Calculated properties

When an O atom (neighbours Zn at 1.90 Å (which has 2 O), Ga at 1.97 Å (5 O), Zn at 2.07 Å (3 O), Zn at 2.16 Å (5 O); 2.45 Å from the defect) at an O vacancy holding one H (charge 0; as H on metal; the missing O was bonded to 1 Ga and 3 Zn; nearest metals Zn at 1.8 Å, Ga at 1.8 Å, Zn at 2.9 Å, Zn at 3.4 Å and Zn at 3.4 Å) in amorphous In-Ga-Zn oxide (In:Ga:Zn = 1:1:2) is calculated with r2SCAN (remark: a learned potential made the glass; this form is never the stable one in HSE06), the integrated s spin density within the atom's PAW sphere is 0.004 electrons and the on-site p spin magnetisation within the PAW radius is 0.047 electrons.
We ran LAK on r2SCAN geometries on an O atom (neighbours Zn at 1.96 Å (which has 4 O), In at 2.10 Å (4 O), In at 2.16 Å (6 O), Ga at 2.19 Å (5 O); 3.34 Å from the defect) at an O vacancy (charge +1; the missing O was bonded to 1 In and 3 Zn; nearest metals Zn at 1.8 Å, In at 2.0 Å, Zn at 2.5 Å, Zn at 2.8 Å and Zn at 3.7 Å) in amorphous multicomponent oxide with In, Ga and Zn cations in a mole ratio of 5:1:6 (remark: a learned potential made the glass; it may ionize in a larger cell; this form is never the stable one in HSE06) and found that its integrated s spin density within the atom's PAW sphere is 0.007 electrons and its on-site p spin magnetisation within the PAW radius is 0.102 electrons.
When a Zn atom (neighbours O at 1.89, 1.93, 2.02 and 2.20 Å; H at 1.75 Å; nearest metal Ga at 2.96 Å; 1.75 Å from the defect) at interstitial H (charge 0; as H on metal; nearest metals Zn at 1.8 Å, Zn at 2.3 Å, In at 3.2 Å, Ga at 3.2 Å and In at 3.3 Å) in InGaZnO4 in the amorphous phase is calculated with HSE06 on r2SCAN geometries (remark: a learned potential made the glass; the structure isn't a minimum in HSE06; this form is never the stable one in HSE06), the integrated s spin density within the atom's PAW sphere is -0.012 electrons, the on-site p spin magnetisation within the PAW radius is 0.021 electrons and the spin-up minus spin-down d occupation in the atom's PAW sphere is 0.074 electrons.
When an O atom (neighbours Zn at 2.02 Å (which has 3 O), Zn at 2.09 Å (4 O), In at 2.15 Å (5 O), In at 2.18 Å (6 O); 2.74 Å from the defect) at an O vacancy (charge +1; the missing O was bonded to 1 In and 3 Zn; nearest metals Zn at 1.6 Å, Zn at 1.9 Å, In at 2.5 Å, Zn at 3.2 Å and Zn at 3.5 Å) in amorphous multicomponent oxide with In, Ga and Zn cations in a mole ratio of 2:1:2 is calculated with LAK on r2SCAN geometries (remark: a learned potential made the glass; this form is never the stable one in HSE06), the integrated s spin density within the atom's PAW sphere is 0.004 electrons and the on-site p spin magnetisation within the PAW radius is 0.029 electrons.
When an O atom (neighbours Zn at 1.99 Å (which has 4 O), Zn at 2.01 Å (5 O), In at 2.08 Å (6 O), Zn at 2.10 Å (5 O); H at 2.04 Å; 2.04 Å from the defect) at interstitial H (charge 0; as H on metal; nearest metals Zn at 1.7 Å, Zn at 1.9 Å, Zn at 2.7 Å, In at 3.0 Å and Zn at 3.1 Å) in amorphous multicomponent oxide with In, Ga and Zn cations in a mole ratio of 3:1:2 is calculated with HSE06 on r2SCAN geometries (remark: a learned potential made the glass; the structure isn't a minimum in HSE06; this form is never the stable one in HSE06), the integrated s spin density within the atom's PAW sphere is 0.009 electrons and the on-site p spin magnetisation within the PAW radius is 0.103 electrons.
We ran r2SCAN on an O atom (neighbours Ga at 1.88 Å (which has 4 O), In at 2.05 Å (5 O), In at 2.23 Å (6 O); 2.46 Å from the defect) at an O vacancy (charge +1; the missing O was bonded to 1 In and 2 Ga; nearest metals Ga at 1.7 Å, Ga at 2.0 Å, In at 2.3 Å, In at 3.5 Å and In at 3.5 Å) in amorphous In-Ga-O with In:Ga = 1:1 (remark: a learned potential made the glass; this form is never the stable one in HSE06) and found that its integrated s spin density within the atom's PAW sphere is 0.007 electrons and its on-site p spin magnetisation within the PAW radius is 0.052 electrons.
We ran r2SCAN on an H atom (neighbours Zn at 1.78 Å (which has 4 O); nearest O at 2.42 and 2.43 Å) with the most spin in its sphere at interstitial H (charge 0; as H on metal; nearest metals Zn at 1.8 Å, Ga at 2.5 Å, Ga at 2.9 Å, Ga at 3.0 Å and Ga at 3.1 Å) in amorphous multicomponent oxide with In, Ga and Zn cations in a mole ratio of 1:2:1 (remark: a learned potential made the glass; this form is never the stable one in HSE06) and found that its integrated s spin density within the atom's PAW sphere is 0.292 electrons.
We ran HSE06 on r2SCAN geometries on an In atom (neighbours O at 2.09, 2.13, 2.14, 2.15 and 2.30 Å; nearest metal Ga at 3.18 Å; 4.09 Å from the defect) at an O vacancy (charge +1; the missing O was bonded to 1 In and 2 Ga; nearest metals Ga at 1.7 Å, In at 2.1 Å, Ga at 2.6 Å, Ga at 2.6 Å and Ga at 3.4 Å) in amorphous multicomponent oxide with In, Ga and Zn cations in a mole ratio of 2:3:1 (remark: a learned potential made the glass; this form is never the stable one in HSE06) and found that its integrated s spin density within the atom's PAW sphere is 0.001 electrons, its on-site p spin magnetisation within the PAW radius is 0.000 electrons and its spin-up minus spin-down d occupation in the atom's PAW sphere is 0.000 electrons.
We ran r2SCAN on an In atom (neighbours O at 2.08, 2.17, 2.18, 2.23, 2.26 and 2.31 Å; nearest metal Zn at 2.85 Å; 4.32 Å from the defect) at an O vacancy (charge +1; the missing O was bonded to 2 In and 2 Zn; nearest metals Zn at 2.0 Å, In at 2.3 Å, Zn at 2.5 Å, In at 2.9 Å and Zn at 3.3 Å) in amorphous In-Zn oxide (In:Zn = 1:5) (remark: a learned potential made the glass; it may ionize in a larger cell; this form is never the stable one in HSE06) and found that its integrated s spin density within the atom's PAW sphere is 0.006 electrons, its on-site p spin magnetisation within the PAW radius is 0.001 electrons and its spin-up minus spin-down d occupation in the atom's PAW sphere is 0.000 electrons.
When an H atom (neighbours Zn at 1.68 Å (which has 5 O); nearest O at 2.38 and 2.49 Å) with the most spin in its sphere at interstitial H (charge 0; as H on metal; nearest metals Zn at 1.7 Å, Zn at 2.4 Å, Ga at 2.6 Å, Zn at 2.9 Å and Ga at 3.0 Å) in amorphous Ga-Zn oxide (Ga:Zn = 1:1) is calculated with r2SCAN (remark: a learned potential made the glass; this form is never the stable one in HSE06), the integrated s spin density within the atom's PAW sphere is 0.236 electrons.
When a Zn atom (neighbours O at 1.95, 1.96, 2.02 and 2.10 Å; H at 1.86 Å; nearest metal Zn at 2.88 Å; 1.86 Å from the defect) at interstitial H (charge 0; as H on metal; nearest metals Zn at 1.9 Å, Zn at 1.9 Å, Zn at 2.8 Å, Ga at 2.9 Å and Ga at 3.4 Å) in amorphous Ga-Zn-O with Ga:Zn = 1:2 is calculated with LAK on r2SCAN geometries (remark: a learned potential made the glass; the structure isn't a minimum in HSE06; this form is never the stable one in HSE06), the integrated s spin density within the atom's PAW sphere is -0.008 electrons, the on-site p spin magnetisation within the PAW radius is 0.001 electrons and the spin-up minus spin-down d occupation in the atom's PAW sphere is 0.054 electrons.
When an In atom (neighbours O at 2.08, 2.11 and 2.14 Å; nearest metal In at 3.39 Å; 2.0 Å from the defect) with the most spin in its sphere at an O vacancy (charge +1; the missing O was bonded to 3 In; nearest metals In at 2.0 Å, In at 2.1 Å, In at 2.9 Å, In at 3.2 Å and In at 3.7 Å) in amorphous In-Zn-O with In:Zn = 2:1 is calculated with LAK on r2SCAN geometries (remark: a learned potential made the glass; it may ionize in a larger cell; this form is never the stable one in HSE06), the integrated s spin density within the atom's PAW sphere is 0.138 electrons, the on-site p spin magnetisation within the PAW radius is 0.072 electrons and the spin-up minus spin-down d occupation in the atom's PAW sphere is -0.004 electrons.
We ran HSE06 on r2SCAN geometries on an H atom (neighbours Zn at 1.71 Å (which has 3 O), In at 1.98 Å (5 O); nearest O at 2.46 and 2.57 Å) at interstitial H (charge 0; as H on metal; nearest metals Zn at 1.7 Å, In at 2.0 Å, Zn at 2.7 Å, In at 2.8 Å and Zn at 3.2 Å) in amorphous multicomponent oxide with In, Ga and Zn cations in a mole ratio of 1:1:4 (remark: a learned potential made the glass; the structure isn't a minimum in HSE06; this form is never the stable one in HSE06) and found that its integrated s spin density within the atom's PAW sphere is 0.163 electrons.
When a Zn atom (neighbours O at 1.90, 1.98 and 2.00 Å; nearest metal Zn at 2.80 Å; 1.91 Å from the defect) at an O vacancy (charge +1; the missing O was bonded to 1 In and 2 Zn; nearest metals Zn at 1.7 Å, Zn at 1.9 Å, In at 2.4 Å, In at 3.4 Å and Zn at 3.6 Å) in amorphous In-Zn oxide (In:Zn = 1:1) is calculated with r2SCAN (remark: a learned potential made the glass; it may ionize in a larger cell; this form is never the stable one in HSE06), the integrated s spin density within the atom's PAW sphere is 0.036 electrons, the on-site p spin magnetisation within the PAW radius is 0.044 electrons and the spin-up minus spin-down d occupation in the atom's PAW sphere is 0.009 electrons.
We ran r2SCAN on an H atom (neighbours Ga at 1.70 Å (which has 3 O), Ga at 1.73 Å (3 O); nearest O at 2.65 and 2.68 Å) at an O vacancy holding one H (charge 0; as H on metal; the missing O was bonded to 2 Ga and 1 Zn; nearest metals Ga at 1.9 Å, Ga at 2.0 Å, Ga at 2.5 Å, Zn at 2.5 Å and Zn at 3.1 Å) in amorphous Ga-Zn-O with Ga:Zn = 1:5 (remark: a learned potential made the glass; this form is never the stable one in HSE06) and found that its integrated s spin density within the atom's PAW sphere is 0.006 electrons.
We ran HSE06 on r2SCAN geometries on a Ga atom (neighbours O at 1.84, 1.85, 1.86 and 1.88 Å; nearest metal Ga at 3.10 Å; 4.0 Å from the defect) at an O vacancy (charge +1; the missing O was bonded to 3 Ga; nearest metals Ga at 1.7 Å, Ga at 1.9 Å, Ga at 2.0 Å, Ga at 3.1 Å and Ga at 3.4 Å) in Ga2O3 in the amorphous phase (remark: a learned potential made the glass; this form is never the stable one in HSE06) and found that its integrated s spin density within the atom's PAW sphere is 0.006 electrons, its on-site p spin magnetisation within the PAW radius is 0.005 electrons and its spin-up minus spin-down d occupation in the atom's PAW sphere is 0.000 electrons.